α-Al2O3 [R-3c], F on O's site next to Hf on Al's site, charge -1, spin 1/2, about C1 symmetry, nucleus: F with 1 Al at 1.76 Å and 1 Hf at 2.11 Å, part of the defect, 2.11 Å from the atom with the most spin / r²SCAN on HSE06 geometries / spin density integrated over the atom's Voronoi cell: 0.066 electrons
wurtzite GaN with Mg on 16.7% of the cation sites and Ti on 16.7% of the cation sites, (0001) film at +2% biaxial strain, one quasi-random Ga32Mg8Ti8N48 cell, uniform polarization reversal through the layered hexagonal structure / r²SCAN+rVV10 (remark: not checked against measurements) / transition-state energy for polarization switching, relative to the initial polar state: 266.7 meV per formula unit / E$_{reversed}$ − E$_{initial}$ (dopants fixed in place): 1.1 meV per formula unit / P$_{s}$ along c (ΔP/2): 118.8 μC cm⁻²
m-HfO$_{2}$(-111), clean surface, etch step *OH + *OH → *O + H2O(g) (H2O forming from OH and a neighbouring OH; once the site has reacted with 2 HF), cell area 1.31 nm² / RPBE//r²SCAN+rVV10 (remark: not checked against measurements; a higher saddle may lie on the way; the initial surface may have a lower form; the reference surface relaxed to a lower form; the saddle covers only a later part of the step) / activation energy: 1.43 eV
Ge(111):H with one H on every top-layer Ge atom, plus 3.2 adsorbed H per nm², removal of one surface atom as GeH3(g), cell area 1.25 nm² / rev-vdW-DF2//r²SCAN+rVV10 (remark: not checked against measurements; a rebuilt layer, which a real surface needn't reach; an upper bound) / ΔE$_{rem}$ (minimum over sites found, any ligands supplied by the surface): 2.41 eV
rearranged form of fluorinated β-Ga2O3(010), with terminal F and bridging F, recoil ejection of F from the surface, single trajectory, F bonded to 2 Ga atoms of the slab and 0.31 Å lower than the highest atom, given 6.866 eV of kinetic energy along the outward normal, 1.37 nm² supercell, T = 0 K / r²SCAN molecular dynamics / upward displacement of the F atom at 6.65 fs: 0.54 angstrom / upward displacement of the F atom at 14.44 fs: 1.07 angstrom / upward displacement of the F atom at 22.54 fs: 1.51 angstrom / upward displacement of the F atom at 35.24 fs: 2.03 angstrom / upward displacement of the F atom at 51.75 fs: 2.56 angstrom / upward displacement of the F atom at 69.75 fs: 3.04 angstrom
nitrogen interstitial in the subsurface region of NiAl(100) (Al-terminated), adsorbate density 4.5 N nm⁻² (3/cell), lowest-energy subsurface position of the weakest-bound atom for depths down to 2.15 Å, remaining adsorbates on the surface / rev-vdW-DF2 / smallest of the three nitrogen vibration frequencies in the rigid-lattice approximation: 387 cm-1 / middle of three vibrational eigenfrequencies with only the N atom free to move: 492 cm-1 / N local vibrational mode (LVM) frequency, highest of three, host frozen: 576 cm-1
Al(CH$_{3}$CH(CH$_{2}$)CH$_{3}$)2(EtC5H4) on an Al/Ru-terminated RuAl(110) slab / detailed balance with unit sticking on optB88-vdW//rev-vdW-DF2 (remark: the same calculation in rev-vdW-DF2 missed its lab check on binding energies; an adsorbate's ring lies on the surface, and has nearly left its metal; some starts fell apart, so it may be short-lived) / log10(k$_{d}$/s⁻¹) for desorption at 200 °C: -15.3 / log10(k$_{d}$/s⁻¹) for desorption at 300 °C: -8.8 / log10(k$_{d}$/s⁻¹) for desorption at 400 °C: -4.3
clean TiN(100), W atom (in F4W; bonded to 4 F, and to N and 2 Ti of the surface) of the adsorbed product of the step WF5* → WF4* + F* (earlier: WF6 dissociates at its bond to F), at a coverage of 0.86/nm² / RPBE ΔSCF on r²SCAN+rVV10 geometries (remark: not checked against measurements; the product may have lower forms; less sure for a transition metal in a compound) / E$_{B}$(W 4f7/2) + Φ(adsorbate-free surface) − E$_{B}$(W 4f7/2 of W bonded to 6 F in gas-phase WF$_{6}$): -10.32 eV
dissociation of adsorbed HI into adsorbed H and I on Si-terminated NbSi$_{2}$(10-12) precovered with 5.2 I per nm², A = 1.53 nm² / harmonic transition-state theory on RPBE//rev-vdW-DF2 (remark: the surface itself rearranges; the saddle is mainly another motion than the bond's breaking) / 200 °C forward rate constant, log10(k/s⁻¹): 10.1 / 300 °C forward rate constant, log10(k/s⁻¹): 10.5 / 400 °C forward rate constant, log10(k/s⁻¹): 10.8 / common logarithm of the rate constant of the back reaction in s⁻¹ per site, at 300 °C and unit coverages: 1.7
HF$_{2}$⁻-mediated aqueous cleavage, with NH$_{4}$⁺, of the Si-Si bond of SiHF-Si on a cage edge, in a ten-atom silicon cluster model capped with H mimicking a (100) face, with 3 extra water molecules treated explicitly, 1 mol L⁻¹ preassembled etchant, via an associative pathway / LC-ωPBE-D3(BJ)/SMD//B3LYP-D4 (remark: this method missed its lab check; the change with temperature is unreliable) / log10 of the Eyring rate constant per bond (s⁻¹) at 80 °C and 1 M preassociated etchant: -0.5
RuSi [Pm-3m, #221], W dissolved, Δμ$_{i}$ ≤ 0 and vacancy E$_{f}$ ≥ 0 as the only bounds on the rich limits, no limits from other compounds / PBEsol on r²SCAN geometries (remark: not checked against measurements) / Q$_{int}$ (equilibrium, Ru-rich, from the most stable site): 8.85 eV / Q$_{int}$ (equilibrium, Si-rich, from the most stable site): 9.77 eV
non-crystalline In-Zn oxide of metal composition In:Zn = 1:5, O atom (bonded to 1 In and 3 Zn; 3.60 Å from the defect) at interstitial H (charge -1; as H on metal; nearest metals Zn at 1.7 Å, Zn at 1.7 Å, Zn at 2.6 Å, In at 2.6 Å and In at 3.3 Å) / DFT-r2SCAN (remark: not checked against measurements; a learned potential made the glass; usually not the lowest form at this charge; without the cell's charged background, about 0.2 eV higher per unit of positive charge; with the core hole its sign may differ) / O 1s XPS binding energy shift (initial-state approximation) referenced to the mean of all O sites in the defect-free film: 0.36 eV / initial-state O 1s core-level binding energy shift relative to the same atom in the defect-free structure: 0.34 eV